Calculated properties

Formula	Symmetry	System	Theory	Remark	Result
hydroxylated α-Al2O3(0001), with 15.3 bridging OH per nm²	-	C atom (in C4H10AlO; bonded to 3 H and C; one of 2 alike) of the adsorbed product of the step O-AlEt2* + H2O2 → O-AlEt(OEt)* + H2O (earlier: AlEt3 monomer binds at O-H and loses Et as C2H6), coverage 0.73 per nm²	r2SCAN+rVV10	the product may have lower forms	C–H bond length 1.09 Å; C-C bond distance 1.54 Å; height relative to the topmost heavy atom of the surface before adsorption 3.1 Å
SiClF* → SiCl* + F* step on ZrSi₂(021) with Si termination and axes c < a < b	-	-	harmonic transition-state theory on r2SCAN+rVV10//rev-vdW-DF2	the same calculation in rev-vdW-DF2 missed its lab check on barriers	log10(k_1/s⁻¹), forward step, T = 200 °C 4.7; log10(k_1/s⁻¹), forward step, T = 300 °C 6.1; log10(k_1/s⁻¹), forward step, T = 400 °C 7.1; log10 of the site-normalized backward rate constant in s⁻¹ at unit coverages, 300 °C 3.2
the reaction H2* → 2 H* on Ru(0001) precovered with 2.5 (MeCp) per nm²	-	1.59 nm² cell	RPBE//rev-vdW-DF2	-	E_a,rev (from separately adsorbed products) 0.80 eV; apparent activation energy relative to the gas-phase reactant -0.01 eV
In-Ga-Zn oxide (amorphous, 2:1:3 metal atomic ratio)	-	In atom (bonded to 5 O at 2.05 to 2.20 Å), melt-quench model no. 6, without defects	r²SCAN	such values missed their lab check, which had only other elements; a learned potential made the glass	¹¹⁵In NMR quadrupolar coupling parameter C_Q 207 MHz; asymmetry η_Q of the quadrupole coupling tensor 0.41
α-quartz SiO2	P3221	C on O's site next to interstitial Li, net spin 1 μB at charge +2 and 2 μB at charge +1, in a metastable form at charge +2	r²SCAN	one charge is never the lowest (negative U); it has rearranged away from the named sites; the pair isn't bound at some charges; such values missed their lab check	Franck–Condon relaxation energy in charge state +1 after a vertical transition from charge state +2 0.96 eV
AlN	-	N-N pair (Nᵢ–Nᵢ), defect charge -1, C1 point symmetry	r²SCAN	the defect has a further local mode, which wasn't calculated	shortest N–N bond length at the defect 1.336 Å; total magnetic moment (spin contribution) 1 Bohr magnetons
initially bare NiSi(010), in the setting Pnma, whose b is the shortest axis, after adsorbing 7.1 S per nm²	-	1.13 nm² cell	r2SCAN+rVV10	a rebuilt layer, which a real surface needn't reach; the starting surface has a lower form	work function 5.09 eV; modification-induced work function change, ΔΦ 0.31 eV
Zn(C₂H₅)* + PtF₆* → Zn(C₂H₅)F* + PtF₅* on Pt(111)	-	-	r2SCAN+rVV10//rev-vdW-DF2	this method puts whole depositions too far uphill	ΔE_rxn (species adsorbed separately) -0.70 eV
ferroelectric LiTaO₃	R3c	Ce atom occupying a Li lattice site	r2SCAN with HSE06 band edges	a further charge may be stable; not checked against measurements	most positive stable charge state 3 e; lowest charge state that is stable 0.00 e
entrance-channel complex for gas-phase formation of GeH₂ISiH₂I from SiH₂I₂ and GeH₂ by insertion	-	total electron spin 0	ωB97M-V//ωB97X-D3(BJ)	not checked against measurements	enthalpy minus the summed enthalpies of the isolated reactants, all at 298 K -44.0 kJ/mol
an extra Mg atom in amorphous Zn2SiO4	-	charge +2, Fermi level at mid-gap, mean over cells' lowest sites	PBEsol on r2SCAN geometries	not checked against measurements; a learned potential made the glass	solution energy relative to bulk Mg -4.11 eV; E_sol (ref. free Mg atom) -5.83 eV
amorphous In-Zn oxide (In:Zn = 5:1)	-	Zn atom (bonded to 5 O; to 4 O without the defect; 3.47 Å from the defect) at interstitial H (charge -1; as a hydroxyl; nearest metals In at 2.6 Å, In at 2.7 Å, In at 2.7 Å, In at 3.0 Å and In at 3.1 Å)	r²SCAN	such values missed their lab check; a learned potential made the glass; it may ionize in a larger cell; metals trap two of the electrons, and in HSE06 such forms are almost never as stable as charge +1; includes a lasting rearrangement of the glass	C_Q (e²qQ/h) of ⁶⁷Zn 24.1 MHz; asymmetry η_Q of the quadrupole coupling tensor 0.88
Si(110) with an on-top H monolayer (one per top Si) plus an additional 3.2 HCl per nm²	-	recoil ejection of SiHCl2 from the surface, outward momentum normal to the surface imparted to the entire SiHCl₂ moiety, attached via 1 Si–Si bond with its Si lying 1.43 Å beneath the topmost atom, 1.25 nm² simulation cell, 0 K	HSE06 on r2SCAN geometries	the same calculation in r2SCAN missed its lab check on differences between elements' cohesive energies	energy to remove a neutral SiHCl₂ fragment to infinity without any relaxation 2.80 eV
gas-phase DEA channel AlH₂(NiPr₂) + e⁻ → AlH₂ + NiPr₂⁻	-	-	CCSD(T)//ωB97X-D3(BJ)	not checked against measurements	thermodynamic threshold (T = 0 K) 3.22 eV
GaSb	F-43m	constant hydrostatic P = −2 GPa, tension ∥ [111], other σ_ij relaxed, σ and ε referenced to the state under P alone	r²SCAN	-	dilatation at 13.8% applied strain in tension 11.8 %; dilatation at 15% applied strain in tension 13.0 %; dilatation at 15.6% applied strain in tension 13.6 %; dilatation at 16.2% applied strain in tension 14.3 %; dilatation at 17.5% applied strain in tension 15.7 %
bare anatase TiO2(101)	-	C atom (bonded to 2 O and C) of intact adsorbed CF3COOH, coverage 0.86 per nm²	PBEsol ΔSCF on r2SCAN+rVV10 geometries	not checked against measurements; less sure, as electrons probably drifted into a level that the hole pulls down	ΔBE(C 1s) vs. C bonded to 2 O and C in CF₃COOH(g) -1.42 eV
gas-phase dissociative electron attachment e⁻ + Y(NMe2)3 → Y(NMe2)2⁻ + NMe2	-	-	r2SCAN-D4//ωB97X-D3(BJ)	not checked against measurements	thermodynamic threshold (T = 0 K) 2.69 eV
Hf	P6₃/mmc	C trapped at a vacancy, C neighboring 6 Hf, incl. vacancy formation, μ_C from CH₄ with H₂ as product	r2SCAN+rVV10 on rescaled r2SCAN geometries	not checked against measurements; a site further from the vacancy may bind it more	solution energy without ZPE correction 1.80 eV; solution energy with zero-point vibrational energy (ZPVE) evaluated at the r2SCAN level 1.24 eV
B diffusion along the coherent interface of Rh(111) with Ru(0001)	-	near-coincidence match 1:1, rotated through 0°, Ru layer strained in plane by -0.6% and -0.6%	RPBE	the same calculation in r2SCAN missed its lab check; an idealized interface	E_a along [-101], with any defect formation energy included 1.95 eV; E_a along [1-21], with any defect formation energy included 1.95 eV; activation energy difference relative to bulk diffusion, along the easiest direction -0.09 eV; segregation-corrected activation energy difference, Q_gb + E_seg − Q_bulk (easiest direction) -0.18 eV
single Cr adatom on clean NiAl(110)	-	-	r2SCAN+rVV10	this method missed its lab check on metal adatoms	adsorption energy relative to the free atom (negative = bound) -2.580 eV
lone cobalt adatom on a pseudomorphic Ru monolayer film on Mo(110)	-	-	transition-state theory on RPBE	not checked against measurements; the adatom is partly embedded, or the surface buckles under it; probably depends on the cell's size; the added element's arrangement is assumed; the prefactor is assumed, and may be tenfold off	per-path rate constant for adatom exchange with a surface atom at 25 °C 2000 s⁻¹; per-path rate constant for adatom exchange with a surface atom at 100 °C 210000 s⁻¹; per-path rate constant for adatom exchange with a surface atom at 250 °C 4.3e+07 s⁻¹; per-path rate constant for adatom exchange with a surface atom at 400 °C 8.8e+08 s⁻¹
HfSiO4	I41/amd	Sn on Hf's site, charge +1, spin 1/2, about C1 symmetry	DD-PBE0 on HSE06 geometries	-	total spin population on the Hf atoms -0.02 electrons; total spin population on the O atoms 1.03 electrons; total spin population on the Si atoms -0.01 electrons; total spin population on the Sn atoms 0.00 electrons
interstitial H in amorphous In-W-Zn oxide (In:W:Zn = 3:1:2)	-	155-atom sample no. 5	DD-PBE0	a learned potential made the glass; the activation energy is too high, to judge by measurements on In-Ga-Zn oxides	long-range diffusion barrier relative to the most stable site, q = +1 1.27 eV
reaction Rh(hfac)(CO)2* → Rh(CO)2* + hfac* on Rh(111) precovered with 0.6 hfac per nm²	-	1.57 nm² cell, hfac: hexafluoroacetylacetonate	harmonic transition-state theory on r2SCAN+rVV10//rev-vdW-DF2	the same calculation in rev-vdW-DF2 missed its lab check on clean surfaces' barriers; the saddle is mainly another motion than the bond's breaking; the slab's lower magnetic state isn't used; may be too fast, as any rise to the separated fragments isn't counted	log10(k_1/s⁻¹), forward step, T = 200 °C 5.1; log10(k_1/s⁻¹), forward step, T = 300 °C 6.5; log10(k_1/s⁻¹), forward step, T = 400 °C 7.5; base-10 logarithm of the reaction probability per incident gas molecule at 300 °C, if not blocked by the layer 0.0
bilayer of GaSe-type In2SeTe (Se-In-In-Te from the bottom) in AbbA AccA stacking	-	stacking sequence read from the bottom up, capital letters denote anions	HSE06-D3(BJ) on r2SCAN+rVV10 geometries	not checked against measurements	potential step (top vacuum minus bottom vacuum) 575.0 mV
CH₃CH₂CH₂CH₂* → CH₃CH₂CH₂CH* + H* on the Mo/Si-terminated (110) surface of tetragonal MoSi₂	-	-	RPBE//rev-vdW-DF2	not checked against measurements	ΔE_rxn (species adsorbed separately) 0.19 eV
MgF₂	P4₂/mnm	rutile-type, tension parallel to [110] (other stress components fully relaxed)	GGA-PBEsol	not checked against measurements; in r2SCAN an instability sets in before the peak	engineering strain at the peak of the tensile stress–strain curve 15 %
Ta₄N₅	I4/m	Na atom occupying a Ta lattice site	RPBE on r2SCAN geometries	not checked against measurements	defect formation energy of dissolved Na, chemical potentials fixed by bulk Na and bulk Ta 1.80 eV
In-Ga-Zn oxide (amorphous, 2:1:1 metal atomic ratio)	-	O atom (neighbours Zn at 1.90 Å (which has 4 O), Zn at 1.96 Å (4 O), Zn at 1.97 Å (3 O), In at 2.19 Å (6 O); H at 2.14 Å; 2.02 Å from the defect) at an O vacancy with one H 3.1 Å away (charge -1; as H on metal; the missing O was bonded to 1 Ga and 2 Zn; the metals nearest to the vacant site are Zn at 1.6 Å, Ga at 1.6 Å, Zn at 2.2 Å, Zn at 2.6 Å and In at 3.3 Å)	r²SCAN	such values missed their lab check; a learned potential made the glass; the structure isn't a minimum in HSE06; it may ionize in a larger cell; metals trap two of the electrons, and in HSE06 such forms are almost never as stable as charge +1	¹⁷O quadrupolar coupling constant C_Q 2.78 MHz; asymmetry η_Q of the quadrupole coupling tensor 0.71
InP	-	Ge atom occupying a P lattice site, charge 0, spin 1/2, about C1 symmetry, nucleus: Ge with 4 In at 2.57 to 2.70 Å, part of the defect and with the most spin	DD-PBE0 on HSE06 geometries	sensitive to the k-mesh; the isotropic part lacks core polarization	⁷³Ge Fermi contact hyperfine interaction 6.71 MHz; anisotropic ⁷³Ge hyperfine coupling constant b (A∥ = a + 2b) -14.0 MHz
h-BN	P6₃/mmc	C-Si pair (C(B)–Si(B)), at the measured lattice, charge +1, C1 symmetry, atom: the defect's C, with 3 N as neighbours	r²SCAN	-	maximum eigenvalue of the atom's 3×3 on-site Hessian block (all other atoms frozen) 69.1 eV/Å²; on-site IFC (intermediate axis, other atoms fixed) 61.9 eV/Å²; minimum principal value of the onsite force-constant tensor Φ_ii (all other atoms clamped) 19.7 eV/Å²
reaction NiCp(NO)* → Ni(NO)* + (Cp)* on Si-terminated NiSi2(111) precovered with 7.8 H per nm²	-	surface cell area 1.15 nm²	harmonic transition-state theory on rev-vdW-DF2	this method missed its lab check on clean surfaces' barriers; the layer rearranges into a higher form than its reference, and a lower one may exist; the path may rise further; only an estimate, as no saddle converged; may be too fast, as any rise to the separated fragments isn't counted	log10(k_1/s⁻¹), forward step, T = 200 °C -0.6; log10(k_1/s⁻¹), forward step, T = 300 °C 1.8; log10(k_1/s⁻¹), forward step, T = 400 °C 3.5; base-10 logarithm of the reaction probability per incident gas molecule at 300 °C, if not blocked by the layer -11.3